{"compound": "first transition state in the aqueous cleavage of the Si-O bond of Si(OH)-O at a corner of the cube Si8O12, whose other corners bear H (a cluster model of SiO2) by water", "system": "3 further explicit waters, in pure water, associative path; at this point: Si-O forms", "method": "B3LYP-D4/C-PCM", "r(Si–O_leaving) [Å]": 1.635, "imag. freq. (abs. value) [cm⁻¹]": 126, "Si···O distance for the bond being formed [Å]": 2.269, "angle between the forming bond and the leaving-group bond [deg]": 80}
{"compound": "first transition state in the aqueous cleavage of the Si-O bond of SiF3-OB(OH)3⁻ (a cluster model of borosilicate glass) by water (helped by H3PO4)", "system": "3 further explicit waters, etchant at 1 mol/L, associative path; at this point: Si-O forms", "method": "B3LYP-D4/C-PCM", "r(Si–O_leaving) [Å]": 1.570, "imag. freq. (abs. value) [cm⁻¹]": 92, "Si···O distance for the bond being formed [Å]": 2.534, "angle between the forming bond and the leaving-group bond [deg]": 83}
{"compound": "third transition state in the aqueous cleavage of the Si-O bond of SiF3-OAs(OH)2 (a cluster model of arsenic-doped oxide) by water (helped by H3PO4)", "system": "3 further explicit waters, etchant at 1 mol/L, associative path; at this point: H transfer", "method": "B3LYP-D4/C-PCM", "r(Si–O_leaving) [Å]": 1.778, "imag. freq. (abs. value) [cm⁻¹]": 637}
{"compound": "SiF3–OSi(CH3)3 in aqueous solution", "system": "starting structure, before any attack on the bond at the dash", "method": "B3LYP-D4/C-PCM", "r(Si–O_leaving) [Å]": 1.567}
{"compound": "gaseous Si(O)MeF⁻", "system": "doublet, anion of: fluoro(methyl)oxosilicon", "method": "ωB97X-D3(BJ)", "Si–O interatomic distance [Å]": 1.557, "Si–C interatomic distance [Å]": 1.915, "Si–F interatomic distance [Å]": 1.667, "bond angle ∠(C–Si–F) [deg]": 100, "bond angle ∠(C–Si–O) [deg]": 116, "bond angle ∠(F–Si–O) [deg]": 116}
{"compound": "second intermediate in the aqueous cleavage of the Si-O bond of Si(OH)3-OTi(OH)3 (a cluster model of a silicate of Ti) by HF with H3O⁺", "system": "3 further explicit waters, etchant at 1 mol/L, its parts already together, associative path; at this point: adduct", "method": "B3LYP-D4/C-PCM", "r(Si–O_leaving) [Å]": 1.650, "internuclear separation R(Si–F) of the new bond [Å]": 1.694, "angle between the newly formed bond and the leaving-group bond [deg]": 94}
{"compound": "third transition state in the aqueous cleavage of the Si-O bond of Si(OH)3-OGa(OH)2(H2O) (a cluster model of a silicate of Ga) by HF with H3O⁺", "system": "3 further explicit waters, etchant at 1 mol/L, its parts already together, associative path; at this point: 2 H transfers", "method": "B3LYP-D4/C-PCM", "r(Si–O_leaving) [Å]": 1.671, "imag. freq. (abs. value) [cm⁻¹]": 597}
{"compound": "the third transition state in the aqueous cleavage of the Si-O bond of Si(OSiH3)2(OH)-OSiH3 (a cluster model of SiO2) by HF", "system": "3 further explicit waters, etchant at 1 mol/L, associative path; at this point: Si-O breaks", "method": "B3LYP-D4/C-PCM", "r(Si–O_leaving) [Å]": 2.283, "imag. freq. (abs. value) [cm⁻¹]": 126}
{"compound": "the first intermediate in the aqueous cleavage of the Si-O bond of SiF-O at a corner of the cage Si4O6, whose other corners bear H (a cluster model of SiO2) by H3PO4", "system": "3 further explicit waters, etchant at 1 mol/L, associative path; at this point: adduct", "method": "B3LYP-D4/C-PCM", "r(Si–O_leaving) [Å]": 1.810}
{"compound": "second transition state in the aqueous cleavage of the Si-O bond of Si(OSiH3)2F-OSiH3 (a cluster model of SiO2) by HO2⁻ (keeping its O-O bond)", "system": "3 further explicit waters, etchant at 1 mol/L, associative path; at this point: Si-O breaks and H transfer", "method": "B3LYP-D4/C-PCM", "r(Si–O_leaving) [Å]": 2.549, "imag. freq. (abs. value) [cm⁻¹]": 84}
{"compound": "second intermediate in the aqueous cleavage of the Si-O bond of SiF3-OAs(OH)2 (a cluster model of arsenic-doped oxide) by HF", "system": "3 further explicit waters, etchant at 1 mol/L, associative path; at this point: adduct", "method": "B3LYP-D4/C-PCM", "r(Si–O_leaving) [Å]": 1.773}
{"compound": "first-order saddle point on the gas-phase potential energy surface for Si(OCH3)3(CH2CH2CH3) + Si(CH3)(OSiH3)3 → Si(CH3)(OCH3)2(CH2CH2CH3) + Si(OCH3)(OSiH3)3", "system": "singlet path; second reactant: a molecular model of a methyl; surface modeled: a low-k organosilicate", "method": "ωB97X-D3(BJ)", "breaking silicon–oxygen bond distance [Å]": 1.88, "Si-O Mayer bond order (breaking bond)": 0.62, "breaking silicon–carbon bond distance [Å]": 2.12, "Si-C Mayer bond order (breaking bond)": 0.55, "incipient Si–C bond distance [Å]": 2.08, "Mayer bond order of the forming Si-C bond": 0.65}